| Compound | Symmetry | Method | Mean-field Curie temperature from energy mapping [K] |
|---|---|---|---|
| MnCoAc2O6 | C2/m | r2SCAN+U fit to orders, mean field | 481 |